Simulation summary

LDA predicts that Y3GaAl2N6 (yttrium gallium aluminum nitride) in P3m1 has an average volume per atom of 14 Å3/atom.

MS1 gives ordered Mg0.5Zn0.5O in Cmmm (-1.5% biaxial strain in the (001) plane) a strain energy of 2.017 meV atom⁻¹ and an average of the two in-plane principal stresses (tension taken as positive) of -2.119 GPa.

r2SCAN predicts that AlB2-type ZrB2 has a density of states within about 0.2 eV of the Fermi energy of 0.102 states/eV per atom.

HSE06+D3(BJ) predicts that Hf2 S4 Se4 Sn1 Ti1 in C2/m (remark: doubtful: the cell and its end members may not have kept one structure) has an enthalpy of mixing ΔH_mix from the P-3m1 end members HfTiS2Se2 and HfSnS2Se2 of 25.37 meV atom⁻¹.

PET-OMat-S (machine-learned potential) gives CaIrSn in P4/nmm (remark: without LO-TO splitting) a maximum zone-center phonon frequency (no LO-TO splitting) of 201 cm-1.

r2SCAN+D3(BJ)-ATM predicts that intermetallic LiZrPtGa in F-43m has a calculated Eg of 1.6 eV.

r2SCAN gives Ba1 Br1 I1 in P4/nmm a mean high-frequency relative permittivity of 3.702, a static refractive index n(0) averaged over directions of 1.924 and an optical anisotropy Δn (ne − no) of 0.017.

HSE06 predicts that B2 RhAl (-2% biaxial strain in the (111) plane) (remark: without LO-TO splitting) has a maximum zone-center phonon frequency (no LO-TO splitting) of 317 cm-1.